{"compound": "(101) surface of α-cristobalite SiO₂ with 4.9 Q³ silanols/nm²", "system": "band of the O-H stretch of weakly hydrogen-bonded OH bonded to Si (2 modes per cell) at the reacting site after the step O-H* + Si(nPr)Cl3 → O-Si(nPr)Cl2* + HCl, slab model with a cell area of 1.6 nm²", "method": "PBEsol", "remark": "such values missed their lab check in r2SCAN+rVV10; the product may have lower forms", "harmonic vibrational frequency (intensity-weighted average) [cm-1]": 3569}
{"compound": "gaseous SiHMe2", "system": "name: hydridodimethylsilicon", "method": "ωB97M-V without VV10//ωB97X-D3(BJ)", "remark": "not checked against measurements", "mean static electronic polarizability ⟨α⟩ [Å^3]": 8.84}
{"compound": "ionizing collision of an electron with a free AgCl(PH₃) molecule producing Ag(PH₃) + Cl⁺ + 2e", "method": "B2GP-PLYP-D3(BJ)//ωB97X-D3(BJ)", "remark": "not checked against measurements", "thermochemical threshold at 0 K [eV]": 17.18}
{"compound": "rutile TiO2 with 1 Zr for Ti in 8 formula units", "system": "(110) film at +2% biaxial strain, space group Cm, the ideal rutile cell's axes a ≤ b", "method": "LDA", "remark": "the same calculation in PBEsol on the r2SCAN+rVV10 structure missed its lab check; for one orientation of the dopants; its symmetry isn't settled", "electronic contribution to the permittivity along a": 6.61, "clamped-ion permittivity along the b axis": 6.61, "c-axis electronic dielectric constant": 7.95}